First-principles data

## CS₂ [Pbcn, No. 60]
r2SCAN+D3(BJ) results
hole mass (harmonic mean over directions): 1.210 m_e

## Ni₅Fe₃ [R3̄m, No. 166]
PET-OMat-S (machine-learned potential) results
lowest optical phonon at the zone centre (negative if imaginary): 57.14 cm⁻¹

## Cd₃Hg₂S₄Te [R3m, No. 160], biaxial ε∥ = +2.25%, (101̄0) plane
HSE06 results
theoretical band gap: 0.00 eV

## Al₂In₃PSb₄ [Cm, No. 8]
r2SCAN results
volume: 30.5 Å³ per atom